First-principles data

Calculations on interstitial Cl in cristobalite-like GeSe2 (space group I-42d) with r2SCAN+rVV10 with HSE06 band edges (remark: a lower state may be missing) yield a transition level above valence band (+1/-1) of 1.40 eV and a transition level below conduction band (+1/-1) of 0.98 eV.

Calculations on the reaction HN(CH3)2* → CH3NHCH2* + H* on Si-terminated MnP-type RhSi(011) (axes b < a < c) with harmonic transition-state theory on optB88-vdW//rev-vdW-DF2 (remark: the same calculation in rev-vdW-DF2 missed its lab check on barriers) yield a log10 of the forward rate constant in s⁻¹ (200 °C) of -2.3, a log10 of the forward rate constant in s⁻¹ (300 °C) of 0.3, a log10 of the forward rate constant in s⁻¹ (400 °C) of 2.1, a log10 of the backward rate constant in s⁻¹ (300 °C, per site at unit coverages) of 4.8 and a log10 of the reaction probability per collision from the gas (300 °C) of -3.3.